Calculated properties

Ca2Ga2Sn [Cmmm] was studied in r²SCAN, where its 400–700 nm absorption cross section per volume of a sphere in water in the small-particle limit equals 20 μm²/μm³ and its 700–1350 nm absorption cross section per volume of a sphere in water in the small-particle limit equals 4.2 μm²/μm³.
Within r²SCAN, hexagonal Bi₂Nb₃S₆ [P6₃/mcm] is found to have an electric field gradient V_zz at Bi of 80.7 ×10²¹ V/m², an electric field gradient asymmetry η at the bismuth nucleus of 0.00, a magnitude of C_Q(Bi) of 823 MHz, a position of the highest-frequency peak in the bismuth NQR spectrum of 137 MHz, an electric field gradient V_zz at Nb of -5.20 ×10²¹ V/m² and an electric field gradient asymmetry η at the niobium nucleus of 0.26.
tetragonal Ca₂Sb [P4/nmm] was studied in r2SCAN+rVV10, where its DOS(E_F) (with SOC) equals 0.12 per eV per atom.
Within r2SCAN+rVV10 shifted to the HSE06 gap, rhombohedral CaGa₂I₆ [R3] is found to have a long-wavelength limit of the optical refractive index n_∞ of 2.11, a clamped-ion dielectric permittivity ε(∞) of 4.45, a refractive index n (λ = 589 nm) of 2.21, a zero-frequency electronic birefringence Δn(0) of 0.078, a birefringence at 589 nm of 0.060 and an Abbe's number of 14.